{"formula": "gaseous Rh(MeCp)2", "case": "name: bis(methylcyclopentadienyl)rhodium", "xc": "ωB97X-D3(BJ)", "E_ZPE [eV]": 6.076}